First-principles data

ωB97M-V/SMD//B3LYP-D4 with no outer waters run on aqueous equilibrium [Ni(SO4)(H2O)5] + SO4²⁻ ⇌ [Ni(SO4)2(H2O)4]²⁻ + H2O, ligand, in any protonation state: sulfate (remark: this method missed its lab check; the method's mean absolute error on like measurements is 8.1 log units) finished: log K for binding at 25 °C = 7.1, standard Gibbs energy of reaction (ΔrG°) at 25 °C = -40.7 kJ/mol
ωB97M-V/C-PCM//B3LYP-D4 with no outer waters run on [PtCl5(H2O)]⁻ + Cl⁻ = [PtCl6]²⁻ + H2O (aqueous) (remark: the same calculation in ωB97M-V/SMD missed its lab check) finished: log K for binding at 25 °C = 8.3
PBE0-D3(BJ)/SMD//B3LYP-D4 with 12 explicit outer waters run on C2H4NO2⁻ binding to [Bi(H2O)8]³⁺ in water to give [Bi(C2H5NO2)(OH)(H2O)3]²⁺ with release of 4 H2O, ligand, in any protonation state: glycinate (remark: the same calculation in ωB97M-V/SMD missed its lab check; the method's mean absolute error on like measurements is 2.2 log units) finished: log K for binding at 25 °C = 11.3
r2SCAN-D4/SMD//B3LYP-D4 with 12 explicit outer waters run on the aqueous equilibrium [TiF4(H2O)2] + F⁻ ⇌ [TiF5(H2O)]⁻ + H2O (remark: the same calculation in ωB97M-V/SMD missed its lab check; the method's mean absolute error on like measurements is 1.9 log units) finished: log K for binding at 25 °C = 6.0
r2SCAN-D4/SMD//B3LYP-D4 with no outer waters run on aqueous 1:1 reaction of [Ga(H2O)6]³⁺ with the C4H4O4²⁻ anion yielding [Ga(C4H4O4)(H2O)5]⁺ plus H2O, ligand, in any protonation state: succinate (remark: the same calculation in ωB97M-V/SMD missed its lab check; the method's mean absolute error on like measurements is 8.8 log units) finished: log K for binding at 25 °C = 24.0
r2SCAN-D4/SMD//B3LYP-D4 with no outer waters run on [Cd(H2O)7]²⁺ + SO4²⁻ = [Cd(SO4)(H2O)5] + 2 H2O (aqueous), ligand, in any protonation state: sulfate (remark: the same calculation in ωB97M-V/SMD missed its lab check; the method's mean absolute error on like measurements is 8.8 log units) finished: log K for binding at 25 °C = 11.2
PBE0-D3(BJ)/SMD//B3LYP-D4 with 12 explicit outer waters run on the aqueous equilibrium [Cu(H2O)6]²⁺ + C2F3O2⁻ ⇌ [Cu(C2F3O2)(H2O)5]⁺ + H2O, ligand, in any protonation state: trifluoroacetate (remark: the same calculation in ωB97M-V/SMD missed its lab check; the method's mean absolute error on like measurements is 2.2 log units) finished: log K for binding at 25 °C = 3.0
DLPNO-CCSD(T)/CBS//B3LYP-D4 plus ωB97M-V/SMD solvation with no outer waters run on [Ru(H2O)6]²⁺ + C3H3N2⁻ = [Ru(C3H4N2)(OH)(H2O)4]⁺ + H2O (aqueous), ligand, in any protonation state: pyrazole (remark: the same calculation in ωB97M-V/SMD missed its lab check; the method's mean absolute error on like measurements is 9.5 log units) finished: log K for binding at 25 °C = 18.4
ωB97M-V/SMD//B3LYP-D4 with no outer waters run on the aqueous equilibrium [Cu(H2O)4]⁺ + C3H6NO3⁻ ⇌ [Cu(C3H6NO3)(H2O)2] + 2 H2O, ligand, in any protonation state: L-serinate (remark: this method missed its lab check; the method's mean absolute error on like measurements is 8.1 log units; a structure keeps a stray imaginary mode) finished: log K for binding at 25 °C = 9.2, standard Gibbs energy of reaction (ΔrG°) at 25 °C = -52.7 kJ/mol
PBE0-D3(BJ)/SMD//B3LYP-D4 with 12 explicit outer waters run on F⁻ binding to [CdF(H2O)5]⁺ in water (giving [CdF2(H2O)4] + H2O) (remark: the same calculation in ωB97M-V/SMD missed its lab check; the method's mean absolute error on like measurements is 2.2 log units) finished: log K for binding at 25 °C = -2.8
ωB97M-V/SMD//B3LYP-D4 with 12 explicit outer waters run on complexation equilibrium [MnF(H2O)5]²⁺ + F⁻ ⇌ [MnF2(H2O)4]⁺ + H2O in water (remark: this method missed its lab check; the method's mean absolute error on like measurements is 1.8 log units) finished: log K for binding at 25 °C = 6.0, standard Gibbs energy of reaction (ΔrG°) at 25 °C = -34.1 kJ/mol
r2SCAN-D4/SMD//B3LYP-D4 with no outer waters run on the aqueous equilibrium [In(NO3)2(H2O)4]⁺ + NO3⁻ ⇌ [In(NO3)3(H2O)3] + H2O, ligand, in any protonation state: nitrate (remark: the same calculation in ωB97M-V/SMD missed its lab check; the method's mean absolute error on like measurements is 8.8 log units) finished: log K for binding at 25 °C = 2.9